At the HSE06 on r²SCAN+rVV10 geometries level, a free-standing (010) slab of polar orthorhombic (Pca21) ZrO2 with 2 cation layers (polar axis along c, 2 H2O adsorbed on each surface per 27 Å² cell) (remark: the same calculation in r2SCAN+rVV10 missed its lab check) shows an E_surf (mean of both faces, relative to the crystal and free H2O at 0 K) of -0.1 J m⁻².
According to one-shot HSE06 on r²SCAN+rVV10 orbitals and geometries, an unsupported 12-cation-layer Hf0.5Zr0.5O2 (100) slab cleaved from the tetragonal P42/nmc phase (Miller indices referred to a 3.6 × 3.6 × 5.2 Å cell, alternating Hf and Zr planes, clean surface) (remark: not checked against measurements) has an E_surf (mean of both faces) of 1.2 J m⁻².